First-principles data

HSE06 ΔSCF on r²SCAN+rVV10 geometries gives a Sn atom (bonded to 4 O) of gaseous tetrakis(tert-butoxo)tin (Sn(OtBu)4) (isolated-molecule calculation) (remark: its calibration, in a metal, may not carry over) a core-level Sn 3d5/2 binding energy (from the vacuum level, calibrated to one measured line) of 492.37 eV. PBEsol ΔSCF on r²SCAN+rVV10 geometries gives bare rutile SnO2(110) (remark: its lab check passed, but had no case like this; its calibration, in a metal, may not carry over) a core-level Sn 3d5/2 binding energy (interior line, about 6 Å deep, from the vacuum level, calibrated to one measured line) of 492.61 eV. r²SCAN ΔSCF on r²SCAN+rVV10 geometries predicts that a Sn atom (in C4H12N2Sn; bonded to 2 N, and to 4 W of the surface) of reacted Sn(NMe2)4 (split into C4H12N2Sn (on W) and 2 × C2H6N (on W)) on adsorbate-free W(110) (adsorbed at an areal density of 0.88/nm²) (remark: its lab check passed, but had no case like this; its calibration, in a metal, may not carry over; other products may be lower) has a core-level Sn 3d5/2 binding energy (from the Fermi level, calibrated to one measured line) of 485.21 eV. r²SCAN ΔSCF on r²SCAN+rVV10 geometries predicts that a Sn atom (in C8H25N4Sn; bonded to 4 N, and to O of the surface) of reacted Sn(NMe2)4 (turned into C8H25N4Sn (with H from the slab, on Ga and O)) on a-InGaZnO4 functionalized with OH at 6.9 groups/nm² (adsorbed at an areal density of 0.86/nm²) (remark: its lab check passed, but had no case like this; one small patch, and a learned potential made the glass; the surface is metastable, as it has a lower form; its calibration, in a metal, may not carry over; other products may be lower) has a core-level Sn 3d5/2 binding energy (from the vacuum level of the adsorbate-free surface, calibrated to one measured line) of 491.93 eV. HSE06 ΔSCF on r²SCAN+rVV10 geometries predicts that a Sn atom (bonded to 3 N and C) of gaseous tris(dimethylamido)(methyl)tin (SnMe(NMe2)3) (isolated molecule) (remark: its calibration, in a metal, may not carry over) has a core-level Sn 3d5/2 binding energy (from the vacuum level, calibrated to one measured line) of 491.55 eV. PBEsol ΔSCF on r²SCAN+rVV10 geometries gives a Sn atom (in C6H18N3Sn; bonded to 3 N) of reacted Sn(NMe2)4 (split into C6H18N3Sn (on Si) and C2H6N (on Si)) on adsorbate-free Si(100) with buckled Si-Si dimers in a p(2×2) arrangement (adsorbed at an areal density of 0.85/nm²) (remark: its lab check passed, but had no case like this; its calibration, in a metal, may not carry over; other products may be lower) a core-level Sn 3d5/2 binding energy (from the vacuum level of the adsorbate-free surface, calibrated to one measured line) of 491.19 eV. PBEsol ΔSCF on r²SCAN+rVV10 geometries predicts that a Sn atom (in C6H17N3Sn; bonded to 3 N, and to O of the surface) of the adsorbed product of the step O-Sn(NMe2)3* + H → O-Sn(NMe2)2(NMeCH2)* + H2 (earlier: Sn(NMe2)4 binds at O-H and loses NMe2 as HNMe2) on α-cristobalite SiO2(101) with 4.9 single silanols per nm² (coverage 0.61 per nm²) (remark: its lab check passed, but had no case like this; its calibration, in a metal, may not carry over; the product may have lower forms; less sure, as electrons probably drifted into a level that the hole pulls down) has a core-level Sn 3d5/2 binding energy (from the vacuum level of the adsorbate-free surface, calibrated to one measured line) of 492.45 eV. HSE06 ΔSCF on r²SCAN+rVV10 geometries predicts that a Sn atom (bonded to 3 N and C) of gaseous tris(dimethylamido)(isopropyl)tin (Sn(iPr)(NMe2)3) (isolated-molecule calculation) (remark: its calibration, in a metal, may not carry over) has a core-level Sn 3d5/2 binding energy (from the vacuum level, calibrated to one measured line) of 491.33 eV. r²SCAN ΔSCF on r²SCAN+rVV10 geometries predicts that a Sn atom (bonded to 4 N, and to 2 Rh of the surface) of intact adsorbed Sn(NMe2)4 on adsorbate-free Rh(111) (adsorbed at an areal density of 1.01/nm²) (remark: its lab check passed, but had no case like this; partly dissociated, with a bond stretched by over 18%; its calibration, in a metal, may not carry over; at best metastable, as a reacted form is lower) has a core-level Sn 3d5/2 binding energy (from the Fermi level, calibrated to one measured line) of 485.09 eV. PBEsol ΔSCF on r²SCAN+rVV10 geometries predicts that a Sn atom (bonded to 4 N, and to N of the surface) of intact adsorbed Sn(NMe2)4 on amorphous Si3N4 with areal densities of 4.3 × 10¹⁴ NH2/cm² and 4.3 × 10¹⁴ NH/cm² (adsorbed at an areal density of 0.86/nm²) (remark: its lab check passed, but had no case like this; one small patch, and a learned potential made the glass; the surface is metastable, as it has a lower form; partly dissociated, with a bond stretched by over 18%; its calibration, in a metal, may not carry over; a bond of the surface opens; less sure, as electrons probably drifted into a level that the hole pulls down) has a core-level Sn 3d5/2 binding energy (from the vacuum level of the adsorbate-free surface, calibrated to one measured line) of 490.72 eV. RPBE ΔSCF on r²SCAN+rVV10 geometries gives a Sn atom (bonded to 3 N and C) of gaseous (tert-butyl)tris(dimethylamido)tin (Sn(tBu)(NMe2)3) (isolated-molecule calculation) (remark: its calibration, in a metal, may not carry over) a core-level Sn 3d5/2 binding energy (from the vacuum level, calibrated to one measured line) of 491.09 eV.